Computed values

pristine α-Al$_{2}$O$_{3}$(0001), surface Al atom (bonded to H and 3 O; 0.6 Å above the adsorbate-free surface's top heavy atom; one of 2 alike) beside reacted SiH2 (split into Si (on O) and 2 × H (on Al)), adsorption density 0.73 nm⁻² | r²SCAN ΔSCF on r²SCAN+rVV10 geometries (remark: its lab check passed, but had no case like this; its calibration, in a metal, may not carry over; other products may be lower) | core-level Al 2p3/2 binding energy (from the vacuum level of the adsorbate-free surface, calibrated to one measured line) 77.79 eV
clean AlN(10$\bar{1}$0), surface Al atom (bonded to 3 N, and to C of the adsorbate; 0.1 Å below the adsorbate-free surface's top heavy atom) beside reacted SiMe3Cl (split into C3H9Si (on Al and N) and Cl (on Al)), adsorption density 1.08 nm⁻² | r²SCAN ΔSCF on r²SCAN+rVV10 geometries (remark: its lab check passed, but had no case like this; its calibration, in a metal, may not carry over; other products may be lower) | core-level Al 2p3/2 binding energy (from the vacuum level of the adsorbate-free surface, calibrated to one measured line) 78.17 eV
clean NiAl(110), surface Al atom (bonded to 6 Ni and 4 Al, and to F of the adsorbate; 0.1 Å above the adsorbate-free surface's top heavy atom; one of 2 alike) beside reacted XeF2 (split into Xe (with no bond to the surface) and 2 × F (on Al)), adsorption density 1.08 nm⁻² | RPBE ΔSCF on r²SCAN+rVV10 geometries (remark: its lab check passed, but had no case like this; its calibration, in a metal, may not carry over; other products may be lower) | core-level Al 2p3/2 binding energy (from the Fermi level, calibrated to one measured line) 72.96 eV
amorphous SiO2 with 4.1 OH per nm², Al atom (in C2H6Al; bonded to 2 C, and to 2 O of the surface) of reacted AlHMe2 (split into C2H6Al (on O) and H (on Si)), coverage 0.69 per nm² | HSE06 ΔSCF on r²SCAN+rVV10 geometries (remark: its lab check passed, but had no case like this; one small patch, and a learned potential made the glass; the surface is metastable, as it has a lower form; its calibration, in a metal, may not carry over; other products may be lower) | core-level Al 2p3/2 binding energy (from the vacuum level of the adsorbate-free surface, calibrated to one measured line) 79.13 eV
clean RuAl(110), surface Al atom (bonded to 6 Ru and 3 Al, and to O of the adsorbate; level with the adsorbate-free surface's top heavy atom) beside reacted N2O (split into N2 (on Ru) and O (on Al and Ru)), adsorption density 1.00 nm⁻² | RPBE ΔSCF on r²SCAN+rVV10 geometries (remark: its lab check passed, but had no case like this; its calibration, in a metal, may not carry over; other products may be lower) | core-level Al 2p3/2 binding energy (from the Fermi level, calibrated to one measured line) 72.14 eV
bare Al(111), surface Al atom (bonded to 9 Al, and to Ga of the adsorbate; 0.1 Å above the adsorbate-free surface's top heavy atom; one of 2 alike) beside reacted GaMe3 (split into C2H6Ga (on Al) and CH3 (on Al)), coverage 0.91 per nm² | RPBE ΔSCF on r²SCAN+rVV10 geometries (remark: its lab check passed, but had no case like this; other products may be lower) | core-level Al 2p3/2 binding energy (from the Fermi level, calibrated to one measured line) 72.53 eV | core-level Al 2p3/2 binding-energy shift (relative to the substrate's own line) -0.11 eV